Task: estimate the a collision-limit estimate on r2SCAN-D4//PBE0-D3(BJ) result for the gas-phase reaction Y(iBu)3 → Y(iBu)2 + iBu (remark: not checked against measurements).
Answer: common logarithm of an upper bound on the high-pressure-limit rate constant in s⁻¹ at 200 °C -8.7, common logarithm of an upper bound on the high-pressure-limit rate constant in s⁻¹ at 300 °C -3.5 and common logarithm of an upper bound on the high-pressure-limit rate constant in s⁻¹ at 400 °C 0.1

Q: What does HSE06 on r2SCAN geometries give for an In atom (neighbours O at 2.05, 2.05, 2.12, 2.19 and 2.20 Å; nearest metal Ga at 3.13 Å; 2.35 Å from the defect) at an O vacancy (charge +1; the missing O was bonded to 1 In and 2 Ga; nearest metals Ga at 1.8 Å, Ga at 1.9 Å, In at 2.3 Å, In at 3.5 Å and Ga at 3.6 Å) in a-In-Ga-O (cation ratio In:Ga = 1:1) (remark: not checked against measurements; a learned potential made the glass; this method's Ga and In couplings were 30 to 70% too small in two measured radicals; the isotropic part lacks core polarization; this form is never the stable one in HSE06)?
A: The ¹¹⁵In isotropic hyperfine coupling constant is -20.0 MHz, the principal ¹¹⁵In hyperfine coupling constant of least magnitude is -13.1 MHz, the principal value of A(¹¹⁵In) with the second-largest magnitude is -23.0 MHz and the A_max(¹¹⁵In) (hyperfine principal value of largest magnitude) is -23.9 MHz.

Task: estimate the DFT (r2SCAN) result for Gd-doped polar orthorhombic Hf0.5Zr0.5O2 (Pca2₁) with Gd on 6.25% of cation sites and charge-compensating vacancies on 1.56% of O sites ((111) film, +2% biaxial strain, Hf15Zr15Gd2O63 SQS cell, single domain, axis 1 = long axis, axis 3 ∥ P (fluorite reference)) (remark: not checked against measurements).
Answer: elastic stiffness C44 76 GPa, elastic stiffness C55 49 GPa and elastic stiffness C66 91 GPa

Task: estimate the RPBE on r2SCAN+rVV10 geometries result for a shorted BaTiO3-based FeCAP (P4mm phase, (001) orientation) with Ir(001) electrodes (17 cation planes thick, ending in TiO2, fcc Ir strained to fit the film, abrupt single-domain model) (remark: the same calculation in HSE06 missed its lab check; carriers spilled into the film in r2SCAN+rVV10, so barriers and fields reflect a pinned band edge, not the interface).
Answer: n-type Schottky barrier with polarisation pointing away from the interface 0.29 eV, electron barrier Φe at the interface with positive bound polarization charge -0.33 eV, φBp at the interface where P points from the electrode into the film 1.60 eV and hole injection barrier at the electrode to which the polarization points 2.21 eV

Task: estimate the r2SCAN+rVV10 result for perovskite SrTiO3 ((001) film clamped to the lattice of CaRuO3, space group I4cm) (remark: not checked against measurements).
Answer: normalised weight w_O at the valence band edge 0.97 and relative contribution of Ti orbitals to the CB edge 0.95

Task: estimate the ωB97M-V//ωB97X-D3(BJ) result for the gas-phase ion-pair formation e⁻ + CH2FCN → CH2FC⁻ (as loosely held pieces) + N⁺ + e⁻ (parent molecule: fluoroacetonitrile) (remark: not checked against measurements).
Answer: reaction threshold energy from thermochemistry at 0 K 18.95 eV

Task: estimate the ωB97M-V//ωB97X-D3(BJ) result for the gas-phase dissociation GaMe3(CO) → GaMe3 + CO (remark: not checked against measurements).
Answer: bond dissociation energy at 0 K 0.15 eV

Task: estimate the r2SCAN+rVV10 result for the band of the Si-H stretch of SiH bonded to three Si (3 modes per cell) at the reacting site after the step Si-H* + SiCl4 → Si-SiCl3* + HCl on Si(100)-(2×1):H with one H bonded to each Si of every dimer (slab model with a cell area of 1.2 nm²) (remark: the product may have lower forms).
Answer: intensity-weighted band center in the harmonic approximation 2184 1/cm, Morse-corrected vibrational frequency 2105 1/cm and harmonic wavenumber after deuteration (H → D) 1571 1/cm

Q: What does B2GP-PLYP-D3(BJ)//ωB97X-D3(BJ) give for the gas-phase dissociative electron attachment e⁻ + ZrOBr2 → ZrBr2 + O⁻ (remark: not checked against measurements)?
A: The reaction threshold energy from thermochemistry at 0 K is 6.34 eV.

Q: What does RPA@PBEsol//r2SCAN+rVV10 give for the reaction NH2(surface) + HBr(g) → Br(surface) + NH3(g) on AlN(0001), with NH2 on three in four of the top Al atoms and NH3 on the rest, after replacing 1.0 NH2 per nm² by Br (1.00 nm² cell) (remark: not checked against measurements; the polar slab has an unscreened field)?
A: The integral reaction energy at this coverage, averaged from zero coverage is -0.94 eV.

Task: estimate the r2SCAN+rVV10 on rescaled r2SCAN geometries result for the bound vacancy–oxygen pair in Au (gold) (Fm-3m, No. 225) (O coordinated by 3 Au) (remark: not checked against measurements).
Answer: Eb of interstitial O to the vacancy (no ZPE, Eb > 0 for attraction) 0.49 eV and vacancy trap binding energy for the oxygen interstitial (attraction positive, r2SCAN ZPVE included) 0.50 eV

Q: What does DFT (r2SCAN) give for C14 SrMg2?
A: The lattice parameter a is 6.464 Å and the c-axis length is 10.418 Å.
When SrMg2 (P63/mmc) is measured, a = 6.43, c = 10.47 Å (C14 (MgZn2 type)).

Task: estimate the harmonic transition-state theory on rev-vdW-DF2 result for *SiH2F → *SiH2 + *F on the Co/Si-terminated CoSi(100) facet (remark: this method missed its lab check on barriers).
Answer: log10 k_fwd (s⁻¹) at 200 °C 7.5, log10 k_fwd (s⁻¹) at 300 °C 8.4, log10 k_fwd (s⁻¹) at 400 °C 9.0 and log10 kb (s⁻¹ per site, unit coverages) at 300 °C 11.0

Q: What does optB88-vdW//rev-vdW-DF2 give for the reaction CH3OH* → CH3* + OH* on Si-terminated NiSi2(111) (remark: the same calculation in rev-vdW-DF2 missed its lab check)?
A: The activation barrier relative to the adsorbed reactant is 0.80 eV and the energy of the activated complex relative to the reactant in the gas phase is 0.31 eV.

Q: What does r2SCAN with HSE06 band edges give for Al on Zn's site in wurtzite ZnO (P63mc) (remark: a further charge may be stable; this method missed its lab check)?
A: The maximum stable charge state is 1 e and the lower end of the stable charge-state range is 0.00 e.

Task: estimate the RPBE//r2SCAN+rVV10 result for the reaction AsH3(g) → AsH2* + H* (dissociative adsorption) at the two atoms of one dimer (bare Ge and bare Ge) on clean Si(001) 2×1 (2.36 nm² simulation cell) (remark: not checked against measurements).
Answer: reaction energy with the separated reactants as the zero of energy, to the product -1.10 eV